Simulation summary

Q: What does DFT (LDA) give for CdI2-type hafnium diselenide (+3% biaxial strain in the (0001) plane) (remark: without LO-TO splitting)?
A: The highest zone-center phonon is 205 cm-1.

Task: estimate the PBE+D3(BJ) result for ZrPtSe₄ (P2/m) (remark: without LO-TO splitting).
Answer: highest zone-center phonon 241 cm-1

Task: estimate the PET-OMAD-S (machine-learned potential) result for Y₂CH₂ (I4̄m2) (remark: without LO-TO splitting).
Answer: highest zone-center phonon 1456 cm-1

Task: estimate the SevenNet-0 (machine-learned potential) result for Pd₈Pb₃Si (P6̄m2) (remark: without LO-TO splitting).
Answer: highest zone-center phonon 317 cm-1

Q: What does DFT-PBE give for rock-salt ZrC (Fm-3m) (remark: without LO-TO splitting)?
A: The highest zone-center phonon is 417 cm-1.
Experimentally, ZrC (Fm-3m) has a zone-centre TO phonon of 434 cm⁻¹ (zone-centre optical mode, TO and LO not distinguished).

Q: What does PET-OMat-S (machine-learned potential) give for Ag₃Cu₃SnBi (Pmm2) (remark: without LO-TO splitting)?
A: The highest zone-center phonon is 174 cm-1.

Q: What does DFT-PBEsol give for Na₂CoGaO₄ (C2/m) (+2.4% uniaxial strain along [010]) (remark: without LO-TO splitting)?
A: The highest zone-center phonon is 557 cm-1.

Task: estimate the DFT-PBEsol result for barium diselenide (BaSe₂) (I4/mmm) (remark: without LO-TO splitting).
Answer: highest zone-center phonon 272 cm-1